Relaxed structures from a DFT study of interstitial H near the interface of Hf0.5Zr0.5O2/SiO2 on Si(001)

They can include metastable forms and reference structures, such as a clean host or a free molecule. Learned potentials proposed many of the starting structures, and made any amorphous part.

A periodic cell (H4Hf17O130Si122Zr16), relaxed in r2SCAN:
289
Lattice="10.8885 0 0 0 10.8885 0 1.0861 -0.355 38.0228" pbc="T T T"
O 2.912 2.726 0.138
O 8.377 8.103 0.198
Si 4.083 3.861 0.276
Si 9.514 9.267 0.258
Si 1.647 1.734 0.42
Si 2.061 7.049 0.367
Si 4.167 9.383 0.414
Si 7.256 6.966 0.504
Si 7.564 1.803 0.568
Si 9.247 3.582 0.603
Si 0.308 8.157 1.54
Si 2.894 0.054 1.611
Si 8.549 0.026 1.712
Si 5.737 2.797 1.653
Si 3.091 5.47 1.718
Si 8.379 5.388 1.802
Si 5.7 8.202 1.75
Si 0.168 2.774 1.86
Si 4.343 1.385 2.977
Si 9.859 6.801 3.002
Si 1.603 9.536 3.002
Si 1.633 4.165 3.078
Si 4.412 6.807 3.132
Si 7.107 9.58 3.054
Si 9.854 1.299 3.197
Si 6.998 4.11 3.166
Si 5.709 0.041 4.391
Si 3.008 2.749 4.385
Si 8.427 2.715 4.449
Si 2.992 8.199 4.393
Si 8.485 8.178 4.38
Si 0.337 -0.041 4.498
Si 0.295 5.503 4.451
Si 5.725 5.479 4.543
Si 1.69 1.381 5.8
Si 7.065 1.373 5.796
Si 4.337 4.092 5.815
Si 9.817 4.1 5.786
Si 7.142 6.846 5.818
Si 1.656 6.857 5.795
Si 9.823 9.51 5.809
Si 4.37 9.553 5.773
Si 8.456 0.015 7.13
Si 0.304 2.742 7.148
Si 3.043 0.031 7.174
Si 5.728 2.746 7.156
Si 3.005 5.49 7.152
Si 8.485 5.463 7.18
Si 0.302 8.175 7.18
Si 5.753 8.209 7.154
Si 4.409 1.393 8.542
Si 9.813 1.376 8.503
Si 1.657 4.131 8.507
Si 7.097 4.094 8.522
Si 4.392 6.827 8.518
Si 1.672 9.54 8.524
Si 7.129 9.562 8.522
Si 9.845 6.82 8.554
Si 5.803 0.047 9.886
Si 11.161 -0.007 9.856
Si 8.45 2.727 9.888
Si 3.054 2.806 9.855
Si 0.313 5.458 9.909
Si 5.759 5.469 9.888
Si 3.056 8.198 9.895
Si 8.479 8.197 9.896
Si 1.661 1.405 11.098
Si 9.79 4.11 11.237
Si 4.478 9.561 11.227
Si 7.134 1.37 11.324
Si 4.425 4.125 11.291
Si 1.686 6.831 11.254
Si 7.115 6.837 11.251
Si 9.819 9.546 11.3
Si 3.09 0.125 12.415
Si 11.16 2.672 12.473
Si 3.08 5.529 12.635
Si 8.466 5.503 12.632
Si 11.214 8.179 12.629
Si 8.448 -0.032 12.736
Si 5.792 2.764 12.684
Si 5.829 8.212 12.662
Si 1.644 4.049 13.743
Si 1.802 9.626 13.74
Si 4.399 1.349 13.957
Si 9.883 1.339 13.98
Si 9.857 6.834 14.042
Si 4.401 6.94 14.05
Si 7.134 4.153 14.063
Si 7.165 9.479 14.228
Si 2.725 2.523 15.107
Si 11.067 5.17 15.136
Si 0.677 0.177 15.165
Si 3.466 8.823 15.178
Si 5.253 10.444 15.238
Si 8.822 2.986 15.252
Si 5.967 5.791 15.351
O 1.681 1.377 15.638
Si 8.38 7.838 15.638
O 9.971 4.068 15.733
O 7.167 6.772 15.891
H 0.989 5.768 16.22
O 3.108 3.347 16.455
O 11.325 10.191 16.54
O 8.212 2.275 16.592
H 5.471 -0.034 16.656
O 5.136 5.386 16.695
O 2.752 8.752 16.675
O 9.035 8.053 17.163
Si 1.466 9.335 17.479
Si 2.669 3.373 18.01
O 6.641 3.772 18.034
O 10.123 5.824 17.997
O 0.65 8.063 18.036
Si 7.919 2.787 18.101
O 1.166 3.983 18.207
Si 5.364 4.753 18.157
Si 10.083 7.415 18.257
O 2.666 1.87 18.57
O 9.337 3.406 18.641
O 3.93 4.171 18.685
O 1.985 10.226 18.72
Si 10.591 4.464 18.762
O 7.384 1.578 19.002
O 5.842 5.853 19.25
Si 2.016 0.748 19.516
O 11.374 1.193 19.87
O 9.792 7.635 19.871
O 6.494 10.123 19.886
Si 7.414 0.543 20.235
O 10.752 4.82 20.323
O 9.007 0.197 20.384
Si 6.365 5.584 20.76
O 2.877 0.62 20.857
O 7.763 4.815 20.944
Si 10.253 0.995 21.001
Hf 5.632 9.078 21.291
O 6.479 7.119 21.36
Si 10.243 7.626 21.426
O 5.236 4.688 21.516
O 6.893 1.145 21.631
O 2.842 5.818 21.591
O 3.756 8.274 21.556
O 9.87 2.4 21.779
Zr 9.546 4.429 21.832
O 1.012 7.713 21.76
O 3.002 3.208 22.159
Si 3.777 4.61 22.156
Si 2.596 7.313 22.153
O 10.827 0.289 22.335
O 9.751 8.902 22.252
O 9.436 6.502 22.351
O 4.796 10.495 22.598
Hf 3.156 1.1 22.734
O 7.039 9.331 22.676
O 11.294 4.758 23.112
Zr 7.408 7.372 23.304
O 2.276 10.043 23.257
Hf 6.52 0.587 23.529
Zr 11.263 9.454 23.467
O 1.501 1.903 23.575
O 4.917 1.925 23.688
O 3.761 4.865 23.797
O 2.777 7.47 23.796
Hf 10.322 1.726 23.88
O 6.781 5.401 23.891
O 8.286 1.712 23.956
O 9.041 4.245 23.956
O 5.46 7.635 24.031
Zr 4.058 9.246 24.149
Hf 1.845 3.853 24.162
Zr 10.244 5.892 24.706
O 11.218 7.798 24.712
O 10.562 -0.075 24.84
O 8.575 7.445 24.887
Zr 7.449 3.482 24.965
Hf 5.118 5.879 25.025
O 5.93 10.065 25.001
O 3.488 0.317 25.112
O 11.018 3.034 25.308
O 1.231 5.453 25.457
O 6.565 1.546 25.599
Zr 4.51 2.117 25.759
O 5.549 3.971 25.773
O 2.703 3.011 25.884
Hf 1.956 7.279 25.99
O 3.491 8.717 26.046
O 3.65 6.059 26.433
O 6.591 6.293 26.476
O 9.672 5.952 26.631
O 8.551 9.721 26.552
Zr 6.706 10.606 26.797
O 7.908 3.674 26.897
Hf 8.227 7.553 26.903
O 1.113 9.111 26.91
Hf 10.409 10.465 26.901
O 1.395 0.774 27.004
Zr 2.925 10.434 26.985
O 9.883 1.489 27.128
Hf 0.885 2.712 27.174
O 4.676 0.75 27.388
O 6.476 8.749 27.667
Zr 6.472 4.87 27.947
O 1.757 6.818 28.046
O 9.875 7.876 28.139
O 7.242 1.084 28.261
O 2.226 3.717 28.348
O 10.346 3.901 28.253
O 4.897 3.537 28.353
Hf 8.814 2.499 28.454
Zr 3.272 5.468 28.459
O 7.984 6.1 28.654
Hf 9.925 5.826 28.83
O 5.123 6.34 28.897
O 2.704 9.621 28.947
O 10.516 10.315 28.959
Zr 11.64 8.489 29.051
Zr 5.57 1.815 29.262
O 0.856 1.863 29.474
O 7.247 3.453 29.475
Hf 5.713 8.27 29.475
O 5.344 10.411 29.734
O 3.675 1.452 29.937
O 11.042 6.906 30.208
Hf 2.326 2.945 30.259
O 9.196 1.86 30.351
O 2.861 5.077 30.385
O 7.323 8.152 30.472
Hf 3.535 10.309 30.592
Zr 10.842 0.485 30.689
O 9.528 4.647 30.809
O 4.353 8.424 30.978
O 11.764 9.348 30.973
O 5.811 2.48 31.313
Zr 7.887 3.23 31.49
O 1.946 0.834 31.701
O 1.036 3.673 31.725
Si 10.559 4.486 32.034
Si 7.682 8.402 32.025
O 3.49 3.362 32.121
O 7.065 4.951 32.164
Hf 11.143 7.845 32.228
O 2.374 7.202 32.346
O 9.151 7.859 32.286
O 9.856 0.127 32.416
O 7.445 9.959 32.373
Zr 2.5 5.17 32.53
Si 4.812 2.587 32.598
O 7.757 1.706 32.747
O 11.198 5.8 32.709
O 3.21 9.826 32.784
O 6.487 7.605 32.882
Si 8.368 0.245 33.031
O 4.251 1.115 33.007
O 4.724 5.943 33.045
Hf 4.046 7.942 33.045
Si 2.745 0.463 33.087
O 9.756 3.572 33.148
Si 6.371 5.946 33.2
O 5.428 3.318 33.923
O 11.198 8.702 34.015
O 1.933 0.763 34.418
O 2.426 5.205 34.498
O 8.209 0.046 34.65
O 7.188 5.831 34.61
Si 9.986 3.424 34.807
O 3.4 7.623 34.903
O 11.512 2.871 35.156
O 8.797 2.49 35.339
O 9.263 7.459 35.333
O 3.485 2.557 35.419
O 9.639 4.898 35.365
Si 1.964 1.951 35.534
Si 5.112 2.812 35.458
Si 2.44 6.454 35.53
Si 10.761 8.131 35.451
O 6.195 1.585 35.625
Si 8.494 6.051 35.567
Si 7.802 1.24 35.66
O 11.819 6.967 35.831
O 5.457 3.832 36.689
O 10.833 9.229 36.679
O 1.896 1.273 37.007
O 2.898 5.898 36.989
O 7.897 5.991 37.078
O 8.17 0.791 37.16
H 5.904 9.598 37.227
H 10.821 3.657 37.299
O 4.177 7.887 37.955

A periodic cell (H9Hf34O260Si244Zr32, charge +1), relaxed in HSE06:
579
Lattice="10.8885 10.8885 0 -10.8885 10.8885 0 1.0861 -0.355 38.0228" pbc="T T T"
O -8.031 13.61 0.148
O 2.858 13.61 0.149
O -2.561 8.107 0.209
O -2.56 18.996 0.21
Si -1.421 9.262 0.273
Si -6.855 14.734 0.294
Si 4.033 14.734 0.295
Si -1.421 20.152 0.275
Si 1.6 1.723 0.421
Si 2.012 7.053 0.385
Si -6.777 9.388 0.439
Si 4.111 9.387 0.439
Si 1.6 12.611 0.422
Si 2.013 17.942 0.385
Si -3.677 6.968 0.505
Si -3.677 17.857 0.506
Si -1.707 3.57 0.626
Si -3.379 12.683 0.588
Si 7.509 12.683 0.589
Si -1.707 14.459 0.627
Si 0.248 8.146 1.556
Si -8.056 10.941 1.631
Si 2.832 10.94 1.631
Si 0.249 19.034 1.556
Si 3.03 5.456 1.725
Si -2.404 10.9 1.723
Si 8.484 10.901 1.724
Si -5.215 13.667 1.669
Si 5.673 13.667 1.67
Si 3.03 16.345 1.725
Si -2.573 5.383 1.812
Si -5.247 8.188 1.754
Si 5.641 8.188 1.755
Si -2.572 16.271 1.812
Si 0.107 2.758 1.858
Si 0.107 13.646 1.859
Si -1.097 6.792 3.005
Si -9.357 9.533 3.007
Si 1.531 9.533 3.008
Si -6.615 12.266 2.988
Si 4.273 12.265 2.989
Si -1.097 17.681 3.005
Si 1.562 4.154 3.074
Si -6.543 6.797 3.133
Si 4.346 6.797 3.133
Si -3.851 9.567 3.056
Si 7.037 9.567 3.056
Si 1.563 15.043 3.075
Si -1.101 1.29 3.197
Si -3.962 4.106 3.166
Si -1.101 12.178 3.197
Si -3.962 14.994 3.166
Si -2.536 2.706 4.442
Si 0.217 5.486 4.447
Si -7.973 8.189 4.391
Si -2.479 8.163 4.379
Si 2.915 8.188 4.392
Si -5.255 10.914 4.391
Si 5.633 10.914 4.391
Si -7.958 13.627 4.386
Si -2.536 13.594 4.441
Si 2.931 13.627 4.386
Si 0.217 16.375 4.447
Si -2.479 19.051 4.378
Si -5.242 5.466 4.544
Si -10.629 10.835 4.502
Si 0.259 10.835 4.503
Si -5.243 16.354 4.544
Si -1.154 4.09 5.778
Si 4.254 4.081 5.81
Si -3.828 6.835 5.81
Si 1.571 6.844 5.786
Si -6.6 9.543 5.766
Si -1.149 9.496 5.803
Si 4.288 9.542 5.767
Si -9.28 12.26 5.794
Si -3.904 12.251 5.785
Si 1.608 12.259 5.794
Si 6.985 12.251 5.785
Si -1.154 14.979 5.778
Si 4.254 14.969 5.81
Si -3.829 17.723 5.81
Si 1.571 17.733 5.785
Si -1.149 20.385 5.802
Si 0.216 2.728 7.138
Si 2.913 5.472 7.142
Si -5.224 8.192 7.143
Si 5.664 8.191 7.143
Si -2.523 10.886 7.12
Si 8.366 10.886 7.119
Si -5.248 13.617 7.146
Si 0.215 13.617 7.137
Si 5.641 13.617 7.146
Si 2.913 16.361 7.141
Si -2.493 5.449 7.17
Si 0.21 8.158 7.171
Si -7.934 10.906 7.166
Si 2.954 10.906 7.166
Si -2.493 16.337 7.17
Si 0.21 19.047 7.171
Si -1.17 1.363 8.48
Si -3.886 4.083 8.503
Si 1.563 4.115 8.497
Si -6.591 6.811 8.495
Si -1.142 6.807 8.544
Si 4.297 6.811 8.496
Si -9.315 9.53 8.503
Si -3.86 9.548 8.508
Si 1.573 9.53 8.505
Si 7.029 9.548 8.507
Si -6.572 12.268 8.53
Si -1.17 12.251 8.48
Si 4.316 12.268 8.53
Si -3.887 14.971 8.503
Si 1.562 15.004 8.495
Si -1.142 17.696 8.542
Si 2.955 2.785 9.845
Si 0.171 10.87 9.834
Si 11.06 10.871 9.833
Si 2.954 13.674 9.844
Si -5.238 5.448 9.866
Si 0.214 5.443 9.893
Si 5.65 5.447 9.867
Si -7.934 8.182 9.863
Si -2.52 8.18 9.885
Si 2.955 8.182 9.865
Si 8.369 8.179 9.884
Si -5.192 10.914 9.877
Si 5.697 10.914 9.876
Si -2.538 13.597 9.861
Si 8.352 13.598 9.861
Si 0.212 16.332 9.892
Si 1.563 1.38 11.08
Si 1.562 12.27 11.08
Si -1.199 4.085 11.204
Si -3.9 6.818 11.224
Si 1.589 6.822 11.226
Si 6.989 6.818 11.223
Si -6.532 9.535 11.204
Si 4.357 9.537 11.204
Si -1.201 14.975 11.202
Si 1.588 17.712 11.223
Si 4.318 4.108 11.278
Si -1.18 9.542 11.271
Si 9.708 9.542 11.269
Si 7.029 12.25 11.293
Si -3.859 12.25 11.295
Si 4.318 14.997 11.276
Si 0.179 2.656 12.444
Si -7.92 10.974 12.408
Si 2.969 10.977 12.408
Si 0.174 13.545 12.442
Si -2.549 5.466 12.577
Si 2.969 5.518 12.616
Si -5.205 8.183 12.638
Si 0.222 8.177 12.584
Si 5.684 8.183 12.637
Si -2.549 16.354 12.578
Si 2.968 16.409 12.612
Si 0.222 19.065 12.582
Si -2.554 10.855 12.706
Si 8.334 10.854 12.703
Si -5.208 13.623 12.666
Si 5.678 13.622 12.664
Si 1.537 4.044 13.721
Si 1.533 14.936 13.713
Si -9.221 9.606 13.754
Si 1.669 9.609 13.751
Si -1.157 6.819 13.932
Si -6.608 12.204 13.931
Si -1.102 12.217 13.941
Si 4.279 12.208 13.934
Si 9.786 12.215 13.937
Si -1.158 17.71 13.932
Si -3.873 15.018 14.034
Si 7.013 15.017 14.03
Si -6.635 6.927 14.056
Si 4.257 6.928 14.056
Si -3.881 9.482 14.155
Si 7.005 9.484 14.154
Si 2.627 2.515 15.079
Si 0.044 5.184 15.07
Si 2.623 13.413 15.074
Si 0.048 16.076 15.068
Si 0.563 0.189 15.171
Si -2.163 2.976 15.195
Si -7.604 8.785 15.225
Si 3.283 8.783 15.222
Si -5.786 10.407 15.234
Si 5.1 10.408 15.234
Si 0.566 11.08 15.17
Si -2.159 13.869 15.201
Si -5.031 5.775 15.32
Si 5.861 5.778 15.325
Si -2.645 7.849 15.47
Si 8.243 7.854 15.467
O 1.566 1.395 15.616
O 1.566 12.291 15.613
O -1.048 4.09 15.679
O -1.043 14.984 15.682
O -3.823 6.77 15.78
O 7.07 6.773 15.789
H 0.826 5.811 16.158
H 0.832 16.701 16.157
O 3.063 3.305 16.432
O 3.043 14.225 16.421
O -2.708 13.12 16.548
O 8.169 13.104 16.534
O 0.328 10.261 16.575
H -5.508 10.835 16.635
H 5.381 10.834 16.635
O 0.325 21.149 16.582
O 5.126 5.41 16.735
O 2.505 8.665 16.695
O 5.124 16.301 16.732
O 2.509 19.564 16.706
O -1.973 8.108 16.959
O -1.964 19.01 16.955
Si 1.301 9.375 17.54
Si 1.302 20.272 17.545
O 6.487 14.471 17.941
Si 2.591 3.392 17.972
O -0.848 5.939 18.008
Si -3.012 13.647 18.042
Si 7.866 13.632 18.028
Si 2.591 14.288 17.967
O -4.394 14.48 17.958
O -0.845 16.843 18.014
O 1.074 4.002 18.084
Si 5.313 4.674 18.147
O 1.079 14.907 18.113
Si 5.315 15.559 18.14
Si -1.09 7.53 18.198
O 0.347 8.265 18.231
Si -1.092 18.433 18.198
O 0.357 19.157 18.251
O -1.655 3.495 18.517
O -1.648 14.403 18.538
O 3.83 4.218 18.647
Si -0.379 4.518 18.644
O -8.243 12.813 18.628
O 2.661 12.811 18.593
O 3.829 15.112 18.645
O -8.919 10.274 18.726
O 1.98 10.273 18.706
Si -0.376 15.427 18.664
O -3.409 12.435 19.01
O 7.461 12.425 19
O -4.969 5.604 19.322
O 5.912 5.615 19.326
Si 2.07 11.659 19.536
O -1.859 7.771 19.64
Si -8.834 11.658 19.564
O -1.849 18.689 19.644
O 0.566 12.152 19.92
O 0.551 1.247 19.963
O -4.228 10.115 19.994
O 6.622 10.113 20
O -0.153 4.759 20.221
O -0.155 15.701 20.241
Si -3.351 11.467 20.282
Si 7.505 11.459 20.276
O 9.097 11.132 20.461
O -1.764 11.153 20.481
Si -4.508 5.234 20.828
Si -4.509 16.129 20.829
O -7.97 11.482 20.915
O 2.935 11.497 20.887
Si -0.555 1.045 21.089
O -3.055 4.605 21.103
Si -0.497 11.925 21.084
O -3.066 15.47 21.097
Si -1.674 8.021 21.233
Si -1.677 18.914 21.242
Hf -4.875 8.842 21.318
Hf 6.005 8.835 21.342
H 1.178 18.416 21.291
O -4.533 6.703 21.536
O 6.398 6.716 21.531
O -5.591 15.098 21.49
O 5.315 15.062 21.479
O -0.498 8.972 21.61
O -0.386 19.738 21.613
O 3.253 5.777 21.728
O -3.815 12.107 21.681
O 7.072 12.117 21.678
O 3.294 16.643 21.665
Zr -1.157 4.505 21.827
O -6.754 8.265 21.806
Zr -1.177 15.368 21.835
O -0.879 2.436 21.922
O 4.162 8.251 21.933
O -0.852 13.317 21.911
O -3.02 8.601 22.047
O 7.899 8.647 22.049
O -1.549 6.623 22.102
O -1.574 17.501 22.09
O 2.887 3.158 22.223
O 1.565 7.713 22.204
O 2.866 14.053 22.2
Si 3.922 15.25 22.233
O 1.596 18.509 22.151
Si 3.907 4.395 22.251
Si 3.03 7.209 22.425
O 0.145 11.188 22.379
O 10.887 11.159 22.405
Si 3.141 18.056 22.387
O -5.492 10.281 22.622
O 5.414 10.289 22.627
Hf 3.138 11.945 22.796
Hf -7.738 11.956 22.813
O 0.397 4.798 23.186
Zr 0.697 9.246 23.162
O 0.403 15.715 23.17
O -8.357 9.946 23.295
O 2.593 9.987 23.318
Zr 0.629 20.24 23.275
Zr -3.295 6.665 23.364
Zr -3.3 17.55 23.377
Hf -4.297 11.759 23.573
Hf 6.572 11.77 23.571
O -5.986 12.84 23.617
O 4.878 12.842 23.61
O 1.559 1.826 23.714
O 1.592 12.733 23.755
O 3.849 4.618 23.906
O -4.419 5.048 23.864
O 3.845 15.527 23.876
O -4.413 15.933 23.875
Hf -0.483 1.596 23.997
O -2.034 4.901 23.975
Hf -0.448 12.457 23.983
O -2.477 12.888 24.037
O 8.398 12.896 24.047
O -2.027 15.779 23.97
O 3.337 18.135 24.028
O 3.356 7.228 24.096
O -5.029 7.639 24.089
O 5.889 7.637 24.099
Hf 1.849 3.841 24.217
Zr -6.443 9.238 24.194
Zr 4.44 9.224 24.181
Hf 1.849 14.737 24.207
O 0.584 7.847 24.721
O 0.595 18.736 24.674
Zr -0.458 6.042 24.783
O -2.168 7.47 24.834
O 10.643 10.648 24.799
O -0.255 10.657 24.795
Zr -0.469 16.917 24.785
O -2.146 18.356 24.835
O -4.657 10.178 24.945
O 6.244 10.186 24.942
Hf 5.043 5.948 25.043
Hf 5.052 16.829 25.047
O -7.193 11.213 25.078
O 3.715 11.228 25.129
Zr -3.379 14.522 25.074
Zr 7.5 14.538 25.074
O 0.12 3.083 25.308
O 0.116 13.988 25.296
O 1.394 5.492 25.49
O 1.391 16.396 25.484
O -4.306 12.588 25.572
O 6.566 12.604 25.568
Zr -6.34 13.105 25.766
Zr 4.532 13.096 25.777
O 2.706 3.001 25.93
O 2.707 13.929 25.934
O -5.303 14.922 25.977
O 5.578 14.936 25.975
Hf 2.153 7.332 26.069
O -7.201 8.779 26.07
O 3.705 8.784 26.087
Hf 2.14 18.214 26.086
O -4.181 6.283 26.372
O 6.712 6.283 26.374
O 3.764 6.056 26.567
O -2.262 9.772 26.587
O 8.624 9.772 26.58
O 3.751 16.962 26.553
O -1.094 6.014 26.657
O -1.084 16.907 26.664
Hf -2.578 7.596 26.844
Hf 8.306 7.596 26.848
Hf -0.35 10.461 26.845
Zr -4.055 10.652 26.824
Zr 6.82 10.652 26.819
O 1.46 0.785 26.917
O 1.273 9.138 26.934
Hf 10.522 10.455 26.881
O 1.471 11.687 26.918
O 1.257 20.016 26.926
O -2.902 3.765 26.968
Zr -7.872 10.484 26.97
Zr 3.022 10.48 26.981
O -2.896 14.653 26.966
O -0.95 1.485 27.111
O -0.943 12.378 27.113
Hf 0.935 2.73 27.223
Hf 0.932 13.624 27.208
O -6.186 11.779 27.373
O 4.716 11.789 27.4
O -4.361 8.813 27.621
O 6.533 8.814 27.626
Zr -4.381 4.938 27.958
Zr -4.383 15.826 27.955
O 1.903 6.891 28.106
O -0.924 7.93 28.104
O 1.897 17.773 28.108
O -0.927 18.827 28.109
O -3.615 12.048 28.235
O 7.28 12.046 28.232
O -0.494 3.934 28.257
O -0.495 14.827 28.261
O 2.26 3.774 28.379
O 2.255 14.658 28.383
Hf -2.006 13.41 28.462
Hf 8.878 13.411 28.462
O -5.967 14.558 28.507
O 4.919 14.565 28.508
Zr 3.359 5.49 28.563
O -2.861 6.19 28.603
Zr 3.364 16.363 28.563
O -2.859 17.079 28.6
Hf -0.927 5.876 28.825
Hf -0.928 16.762 28.832
O -5.679 6.413 28.902
O 5.213 6.413 28.911
O -8.121 9.719 28.939
O -0.271 10.344 28.929
O 10.615 10.345 28.94
O 2.771 9.72 28.958
Zr 0.821 8.527 29.057
Zr 0.822 19.409 29.062
Zr -5.277 12.791 29.274
Zr 5.612 12.786 29.272
O 0.92 1.878 29.422
O 0.912 12.768 29.432
Hf -5.108 8.343 29.462
Hf 5.783 8.344 29.467
O -3.583 14.371 29.477
O 7.304 14.367 29.478
O -5.482 10.473 29.688
O 5.415 10.477 29.698
O -7.147 12.4 29.952
O 3.742 12.402 29.956
O 0.187 6.941 30.188
O 0.189 17.831 30.192
Hf 2.361 2.973 30.278
O -1.633 12.771 30.34
O 9.263 12.77 30.339
Hf 2.354 13.855 30.28
O 2.901 5.097 30.44
O 2.903 15.99 30.436
O -3.506 8.223 30.458
O 7.387 8.219 30.46
Hf -7.272 10.371 30.585
Hf 3.624 10.374 30.595
Zr -0.002 11.383 30.662
Zr 10.891 11.392 30.671
O -1.332 4.669 30.818
O -1.33 15.562 30.819
O -6.466 8.489 30.963
O 4.431 8.491 30.972
O 0.887 9.367 30.968
O 0.898 20.258 30.967
O -5.039 13.407 31.323
O 5.85 13.406 31.325
Zr -2.962 14.15 31.492
Zr 7.925 14.15 31.494
O 1.973 0.866 31.671
O 1.061 3.691 31.725
O 1.971 11.752 31.672
O 1.063 14.588 31.729
Si -0.3 4.507 32.04
Si -3.165 8.425 32.022
Si 7.728 8.424 32.023
Si -0.299 15.401 32.044
O 3.51 3.385 32.137
O 3.51 14.276 32.136
O -3.803 4.955 32.17
Hf 0.282 7.871 32.234
O -3.801 15.843 32.17
Hf 0.287 18.764 32.239
O 2.413 7.22 32.336
O -1.706 7.864 32.273
O 2.414 18.11 32.336
O -1.699 18.756 32.273
O -3.407 9.973 32.392
O 7.487 9.972 32.392
O -1.002 11.021 32.37
O 9.892 11.022 32.373
Zr 2.524 5.191 32.558
Si -6.053 13.498 32.6
Si 4.833 13.497 32.599
Zr 2.526 16.081 32.558
O 0.355 5.821 32.694
O -3.076 12.612 32.71
O 7.816 12.61 32.709
O 0.354 16.715 32.699
O -4.367 7.616 32.849
O -7.663 9.853 32.758
O 3.222 9.851 32.763
O 6.528 7.615 32.852
O 4.755 5.975 33.044
Hf -6.815 7.968 33.04
Hf 4.072 7.967 33.043
Si -2.474 11.154 33.017
Si 8.417 11.153 33.019
O -6.617 12.014 32.963
O 4.267 12.014 32.961
O 4.753 16.863 33.041
Si -8.127 11.375 33.066
Si 2.757 11.374 33.068
O -1.103 3.605 33.157
Si -4.491 5.967 33.193
Si 6.4 5.967 33.193
O -1.103 14.496 33.158
O -5.456 14.212 33.934
O 5.431 14.21 33.934
O 0.302 8.724 34.018
O 0.304 19.617 34.021
O 1.937 0.791 34.383
O 1.934 11.679 34.385
O 2.453 5.242 34.505
O 2.454 16.132 34.504
O -3.684 5.858 34.6
O -2.63 10.973 34.634
O 8.26 10.972 34.635
O -3.681 16.744 34.601
Si -0.888 3.445 34.82
Si -0.888 14.335 34.821
O 3.427 7.65 34.896
O 3.43 18.54 34.893
O 0.635 2.886 35.162
O 0.635 13.776 35.163
O -1.615 7.468 35.335
O -2.081 13.401 35.332
O 8.807 13.4 35.332
O -1.613 18.357 35.336
O 3.492 2.54 35.411
O -1.245 4.915 35.372
O 3.492 13.427 35.412
O -1.242 15.804 35.375
Si 1.967 1.951 35.53
Si 2.46 6.493 35.535
Si -0.127 8.152 35.457
Si 1.966 12.839 35.531
Si -5.772 13.691 35.466
Si 5.116 13.69 35.467
Si 2.463 17.384 35.533
Si -0.126 19.042 35.459
Si -2.389 6.067 35.572
O -4.677 12.475 35.6
O 6.211 12.474 35.6
Si -2.387 16.956 35.573
Si -3.068 12.148 35.654
Si 7.821 12.147 35.654
O 0.952 7.005 35.813
O 0.955 17.897 35.813
O -0.077 9.228 36.698
O -5.45 14.692 36.711
O 5.439 14.69 36.711
O -0.077 20.118 36.7
O 1.885 1.256 36.987
O 2.886 5.923 36.991
O 1.884 12.145 36.989
O 2.889 16.813 36.989
O -3.009 6.002 37.067
O -3.008 16.892 37.068
H 5.842 9.605 37.25
O -2.728 11.7 37.154
O 8.16 11.7 37.154
H -0.153 3.633 37.312
H -5.045 9.606 37.25
H -0.152 14.522 37.313
O -6.776 7.905 37.985
O 4.112 7.904 37.985
